First-principles data

formula; space group; case; theory; minimum interatomic distance r_min for Cu-Cu pairs [angstrom]; d_min(Cu–Ni) [angstrom]; d_min(Cu–Si) [angstrom]; minimum interatomic distance r_min for Ni-Ni pairs [angstrom]; d_min(Ni–Si) [angstrom]; minimum interatomic distance r_min for Si-Si pairs [angstrom]
NiSi; Pnma; randomly placed Cu atoms on Ni sites, 6.2 per 100 lattice sites, or 12% of the Ni sites; PBEsol; 2.59; 2.59; 2.29; 2.61; 2.23; 2.57